DFT results

When Sr5Si4 [C2/m] is calculated with r2SCAN, the plasma energy ħω_p is 1.57 eV, the rms band velocity at the Fermi level is 2.95 ×10⁵ m/s, the ρ0 × λ is 63.6 ×10⁻¹⁶ Ω m², the smallest intraband plasma frequency is 1.18 eV, the maximum plasma frequency is 1.87 eV and the figure of merit ρλ along the optimal transport axis is 47.3 ×10⁻¹⁶ Ω m².

We ran r2SCAN+rVV10 on CaSb2Y2 [P4/mbm, tetragonal] and found that its Ca 3d partial density of states at the Fermi level per eV per Ca atom is 0.22, its Y 4d partial density of states at the Fermi level per eV per Y atom is 0.38, its Sb 5s partial density of states at the Fermi level per eV per Sb atom is 0.002 and its Sb 5p partial density of states at the Fermi level per eV per Sb atom is 0.037.

When CoSe2Ti6 [P-62m, hexagonal] is calculated with r2SCAN (remark: metallic, and in good metals electrons carry most of the heat), the κe (Wiedemann–Franz, 300 K) is 14 W m⁻¹ K⁻¹, the bulk/shear modulus ratio is 1.76, the speed of longitudinal sound waves is 6.53 km s⁻¹, the shear sound velocity is 3.71 km s⁻¹, the average sound speed v_avg is 4.13 km s⁻¹, the TD is 494 K and the lower limit of lattice thermal conductivity is 1.3 W m⁻¹ K⁻¹.

We ran r2SCAN shifted to the HSE06 gap on olivine lithium magnesium orthophosphate and found that its refractive index along the a axis at 589 nm is 1.61, its refractive index along the b axis at 589 nm is 1.60 and its nc(589 nm) is 1.63.

When C6H16N2O6P2Pb [C2/c, monoclinic] is calculated with r2SCAN+rVV10, the bulk modulus B0 is 25 GPa.

When PdSbSn [P21/c, monoclinic] is calculated with r2SCAN, the Pd 4d partial density of states at the Fermi level per eV per Pd atom is 0.11, the Sn 5s partial density of states at the Fermi level per eV per Sn atom is 0.045, the Sn 5p partial density of states at the Fermi level per eV per Sn atom is 0.16, the Sb 5s partial density of states at the Fermi level per eV per Sb atom is 0.035 and the Sb 5p partial density of states at the Fermi level per eV per Sb atom is 0.21.

We ran r2SCAN+rVV10 on Ce4GePo3 [I4/mmm] and found that its D(EF) is 0.71 per eV per atom.

We ran HSE06 on Br4HgNa4 [I4/m, tetragonal] and found that its calculated bandgap energy is 4.94 eV.

When NbNiSe3 [P21/m] is calculated with r2SCAN+rVV10, the color coordinate L* is 69, the a* is 5, the CIELAB yellow-blue coordinate b* is 3 and the C* is 6.

We ran r2SCAN+U on CuNiO4Sn [Imma, orthorhombic] and found that its magnitude of the Ni quadrupole coupling constant is 9.04 MHz, its highest nuclear quadrupole resonance frequency of nickel is 4.53 MHz, its main component Vzz of the EFG tensor at Sn is 8.94 ×10²¹ V/m² and its EFG asymmetry (Sn) is 0.91.

When Ag2GeTe3 [Cmc21, orthorhombic] is calculated with r2SCAN+rVV10 shifted to the HSE06 gap, the refractive index along the a axis at 589 nm is 3.55, the refractive index along the b axis at 589 nm is 3.07 and the nc(589 nm) is 3.22.

We ran r2SCAN on Mn3Pd3Pt2 [Cmmm] and found that its Mn 3d partial density of states at the Fermi level per eV per Mn atom is 0.19, its Pd 4d partial density of states at the Fermi level per eV per Pd atom is 0.37 and its Pt 5d partial density of states at the Fermi level per eV per Pt atom is 0.41.

We ran r2SCAN on BiRhS2 [R-3m, rhombohedral] and found that its DOS(EF) (with SOC) is 0.16 per eV per atom.

We ran r2SCAN+U on CuO8Se2Sr [P-1, triclinic] and found that its average copper spin moment with its induced spin polarisation included is 1 μ_B.

We ran r2SCAN+rVV10 on AgKSe3Zr [Cmcm, orthorhombic] and found that its hole effective mass along the a axis is 0.20 m_0, its hole effective mass along the c axis is 0.66 m_0 and its mh* (∥ b) is 9.1 m_0.

We ran r2SCAN+rVV10 shifted to the HSE06 gap on trifluorophenylboronic acid (C6H4BF3O2) [P-1, triclinic] and found that its index of refraction at 589 nm along a principal axis tilted 42° from a is 1.46, its n (λ = 589 nm, E at 34° to b) is 1.82 and its refractive index at 26° from [001] at a wavelength of 589 nm is 1.88.